First-principles data

compound & space group & system & theory & result \\
\hline
GeSc2Te4 & Cmme & - & PBEsol & heat of formation -0.81 eV per atom \\
CaMnSSe & Cm, no. 8 & uniaxial strain ∥ [100]: +1.6%, transverse dimensions constant & PBE & max. atomic spin moment m_s 4.661 Bohr magnetons \\